{"formula": "Nb₂MoRu", "sg": "P4/mmm, #123", "case": "Va_Mo⁰, 32-atom cell, from the pure elements", "xc": "r2SCAN", "formation energy [eV]": 2.31}
{"formula": "Nb₂WAlC₂", "sg": "P6₃mc, #186", "case": "Va_C⁰ (next to 3 Nb and 3 W), 48-atom cell, from the pure elements", "xc": "HSE06", "remark": "doubtful: it includes the strain energy of another functional's geometry", "formation energy [eV]": 0.48}
{"formula": "USbTe", "sg": "P4/nmm, #129", "case": "Va_U⁰, 24-atom cell, from the pure elements", "xc": "PET-OMat-S (machine-learned potential)", "formation energy [eV]": 1.27}
{"formula": "Ti₂NbGe₂", "sg": "P4/mbm, #127", "case": "Va_Ge⁰, 40-atom cell, from the pure elements", "xc": "PBEsol", "formation energy [eV]": 3.38}
{"formula": "ZrPt3S2Se6", "sg": "P3m1", "case": "neutral Li interstitial, 36-atom cell, from the pure elements", "xc": "rev-vdW-DF2", "formation energy [eV]": -1.46}
{"formula": "InGaSe₃", "sg": "C2/m, #12", "case": "Ga_In⁰, 30-atom cell, from the pure elements", "xc": "rVV10", "formation energy [eV]": 0.14}
{"formula": "Hf4TaSe10", "sg": "C2/m", "case": "neutral Cu interstitial, 30-atom cell, from the pure elements", "xc": "optB86b-vdW", "remark": "doubtful: it includes the strain energy of another functional's geometry", "formation energy [eV]": 0.51}
{"formula": "Hf4NbCN4", "sg": "R3m", "case": "neutral H interstitial, 30-atom cell, from the pure elements", "xc": "PBEsol", "remark": "doubtful: it relaxed to a cell whose proportions differ from the given one's by over 8%", "formation energy [eV]": 1.40}
{"formula": "Sc₂Pt₄ZnSi₃", "sg": "P-4m2, #115", "case": "Ptᵢ⁰, 30-atom cell, from the pure elements", "xc": "r2SCAN", "formation energy [eV]": 0.34}
{"formula": "Mg2Cd3HgS6", "sg": "Cm", "case": "neutral Hg-on-Mg antisite (site 2 of 2), 36-atom cell, from the pure elements", "xc": "HSE06", "formation energy [eV]": 2.66}
{"formula": "HfAuAg", "sg": "I4mm", "case": "neutral H interstitial, 27-atom cell, from the pure elements", "xc": "PBEsol", "formation energy [eV]": -0.01}
{"formula": "Ba₂Mg₂Sb₂O", "sg": "P6₃/mmc, #194", "case": "Va_Mg⁰, 42-atom cell, from the pure elements", "xc": "SevenNet-l3i5 (machine-learned potential)", "formation energy [eV]": 1.13}